{"formula": "BaSrNCl", "sg": "R3m", "xc": "r²SCAN+rVV10", "static dielectric constant": 18}
{"formula": "LiBi2InTe4", "sg": "R-3m", "xc": "r²SCAN+rVV10", "static dielectric constant": 168}
{"formula": "ZrSiO4", "sg": "I41/amd", "xc": "r2SCAN", "static dielectric constant": 12, "expt.": "static permittivity 12 (zircon, 293 K)"}
{"formula": "barium thiocyanate", "sg": "C2/c", "xc": "r2SCAN", "static dielectric constant": 7}
{"formula": "RbIO3", "sg": "R3m", "xc": "r2SCAN", "static dielectric constant": 8}
{"formula": "KBaP", "sg": "P-62m", "xc": "r²SCAN+rVV10", "static dielectric constant": 30}
{"formula": "scheelite-type NaTcO4", "sg": "I41/a", "xc": "r2SCAN", "static dielectric constant": 7}
{"formula": "Ra₂SrBr₆", "sg": "Immm", "xc": "r²SCAN+rVV10", "static dielectric constant": 7}
{"formula": "Na2TiTeO6", "sg": "R3", "xc": "HSE06", "static dielectric constant": 10}
{"formula": "Rb2CuVS4", "sg": "Fddd", "xc": "r²SCAN+rVV10", "static dielectric constant": 7}
{"formula": "CsKLa₂O₄", "sg": "Pm", "xc": "r2SCAN", "static dielectric constant": 20}
{"formula": "AlGeP", "sg": "Imm2", "xc": "HSE06", "static dielectric constant": 11}
{"formula": "ScAl₂CON", "sg": "R-3m", "xc": "r2SCAN", "static dielectric constant": 19}
{"formula": "Rb₂ZrAs₂", "sg": "Ibam", "xc": "r²SCAN+rVV10", "static dielectric constant": 12}
{"formula": "sodium orthotantalate", "sg": "P2/c", "xc": "r2SCAN", "static dielectric constant": 13}
{"formula": "BeSn(PO₄)₂", "sg": "P-4", "xc": "r²SCAN+rVV10", "static dielectric constant": 6}